| Crystal | Symmetry | System | Theory | Remark | Result |
|---|---|---|---|---|---|
| Ni3Sn-type lanthanum trialuminide | P6$_{3}$/mmc, No. 194 | - | WC | doubtful | average DOS within approximately ±0.2 eV of the Fermi level 0.314 states/eV per atom |
| SrLaPd4As4 | C2/m | (010) surface, 8.6 Å film | PBE | - | average DOS within approximately ±0.2 eV of the Fermi level 0.430 states/eV per atom |
| Si3C | R3m | (11-20) surface, 4.9 Å film | LDA | - | average DOS within approximately ±0.2 eV of the Fermi level 0.352 states/eV per atom |
| 2H-tantalum disulfide | - | - | LDA (VWN) | - | average DOS within approximately ±0.2 eV of the Fermi level 0.754 states/eV per atom |
| TiAl$_{4}$ | - | slab model of the (001) surface, approximately 10 Å thick, {310} in cubic notation, with platinum replacing the outermost aluminum | PBE+rVV10L | - | average DOS within approximately ±0.2 eV of the Fermi level 0.769 states/eV per atom |
| sederholmite (nickel selenide) | - | - | PBE | - | average DOS within approximately ±0.2 eV of the Fermi level 0.602 states/eV per atom; mean carrier speed at the Fermi energy 4.309 10⁵ m/s |
| RuMnO$_{4}$ | Cmmm, No. 65 | - | PBE | doubtful | average DOS within approximately ±0.2 eV of the Fermi level 0.494 states/eV per atom; spin polarization ratio near the Fermi energy 28.65 %; largest atomic spin magnetic moment 2.613 μB |
| HfPtSi$_{2}$ | Pmc2$_{1}$, No. 26 | (010) facet, film thickness 6.8 Å | PBE | - | average DOS within approximately ±0.2 eV of the Fermi level 0.692 states/eV per atom |
| hcp rhodium | - | (10$\bar{1}$1) facet, film thickness 8.2 Å | optB88-vdW | - | average DOS within approximately ±0.2 eV of the Fermi level 1.773 states/eV per atom |
| tetragonal germanium arsenide | - | (100) facet, film thickness 13.1 Å | r2SCAN | - | average DOS within approximately ±0.2 eV of the Fermi level 0.433 states/eV per atom |
| beta-diplatinum silicide | - | (10$\bar{1}$0) facet, film thickness 16.9 Å | PBEsol | - | average DOS within approximately ±0.2 eV of the Fermi level 0.235 states/eV per atom |
| IrRh$_{5}$ | - | slab model of the (100) surface, approximately 13 Å thick, {111} in cubic notation, with copper replacing the outermost rhodium | PBE | doubtful | average DOS within approximately ±0.2 eV of the Fermi level 1.231 states/eV per atom |